## Al6PN2As3 (space group P31m)
DFT-PBE results
GH: 48.88 GPa
aggregate Young's modulus Y (VRH): 124.4 GPa
ω_max(Γ) of the simulation cell: 607.1 1/cm
alloy formation enthalpy from the P3m1 parent compounds Al2PAs and Al2NAs: -28.38 meV/atom
Poisson's ratio (Hill): 0.272
HV (empirical estimate): 7.380 GPa

## Hf3TaNb2C6 (space group P-3m1), neutral O interstitial (O_i), 36-site supercell, all Δμ = 0 relative to the elemental phases
DFT-PBE results
formation energy E_f: 1.33 eV

## wurtzite zinc sulfide (space group P6_3mc), (11-20) surface plane, 9.5 Å thick film
PET-OMAD-S (machine-learned potential) results
surface energy γ: 0.46 J/m^2

## LaAs3O9 (space group C222_1), neutral O vacancy (V_O) (site 5 of 5), 26-atom supercell
DFT-PBEsol results
mean radial shift ⟨Δr⟩ of the defect's first neighbours (negative if inward): -0.202 angstrom
maximum displacement of a host atom from its unrelaxed position: 0.206 angstrom

## silver tetrafluoroaurate (space group I4/mcm), Zn substituting for Ag (Zn_Ag), 1 out of 4
DFT (LDA) results
theoretical largest eigenvalue gap in the neighborhood of the Fermi level: 0.512 eV

## LaSO (space group Cmce), (110) surface plane, 10.9 Å thick film
PBE0@PBE results
ionization energy: 4.60 eV

## ordered Sc0.4In0.2Al0.4N (space group R3m), neutral Al vacancy (V_Al) (site 1 of 2), 40-atom supercell
DFT-PBEsol results
mean radial shift ⟨Δr⟩ of the defect's first neighbours (negative if inward): 0.113 angstrom
maximum displacement of a host atom from its unrelaxed position: 0.135 angstrom

## RuCoNi2Si8 (space group P2/m)
rSCAN results
density of states N(E) averaged over approximately EF ± 0.4 eV: 0.240 states/eV per atom

## ordered ZrSe1.5S0.5 (space group Cm), two-dimensional structure, 2-layer
DFT-HSE06 results
remark: doubtful
ionization energy: 6.13 eV

## ScAlO3 (space group R3c)
DFT-PBEsol results
directionally averaged hole effective mass (harmonic mean): 1.058 m_0
GH: 103.3 GPa
aggregate Young's modulus Y (VRH): 262.3 GPa
stiffness matrix element C11: 383.5 GPa
stiffness matrix element C12: 178.2 GPa
measured: ScAlO3 (perovskite, Pnma): shear modulus = 140 GPa (isotropic aggregate)

## TiWMoNi (space group F-43m)
EAM (force field) results
remark: without LO-TO splitting
ω_max(Γ): 272 1/cm

## YVRu2 (space group P4/mmm), (110) surface plane, 4.4 Å thick film
DFT-PBE results
density of states N(E) averaged over approximately EF ± 0.2 eV: 0.786 states/eV per atom